[PBE] MnSnCl6 (#146), free-standing 2D crystal, 1 layer: largest atomic spin magnetic moment = 4.355 μ_B
[r2SCAN] NaInSe2 (#166), Ti_In defect, 14.3% Ti: largest atomic spin magnetic moment = 0.759 μ_B
[PBE0] Sn4Ge3Si5 (#8), Va_Si^{×} defect (site 1 of 5), 36-atom cell: largest atomic spin magnetic moment = 0.000 μ_B
[r2SCAN+rVV10] KCrAs2S7 (C2): largest atomic spin magnetic moment = 2.881 μ_B
[LDA] PaS2 (#225): largest atomic spin magnetic moment = 0.741 μ_B
[r2SCAN] Ta2NbVO10 (#6), N_O defect (site 2 of 10), 10% N (remark: doubtful): largest atomic spin magnetic moment = 0.537 μ_B
[HSE06] SnCrTe3, free-standing 2D crystal: largest atomic spin magnetic moment = 3.258 μ_B
[PBE] Sc2O3 (#167), N_O defect, 1 in 24 (remark: doubtful): largest atomic spin magnetic moment = 0.611 μ_B
[optB86b-vdW+U] tetragonal rutile VO2 (001), 7.1 Å film: largest atomic spin magnetic moment = 1.324 μ_B
[PBEsol] Al2GeSiO7 (#8), F_O defect (site 5 of 5), 3.57% F (remark: doubtful: differences from other cells or methods may come from unequal k-meshes, smearings or other settings): largest atomic spin magnetic moment = 0.160 μ_B
[PBE] YScTa2O8 (#3), N_O defect (next to 1 Ta), 1 in 16 (remark: doubtful): largest atomic spin magnetic moment = 0.502 μ_B
[r2SCAN] HfGeTi2O8 (P3), N substituting for O (next to 1 Hf and 1 Ti), 12.5% N (remark: doubtful): largest atomic spin magnetic moment = 0.589 μ_B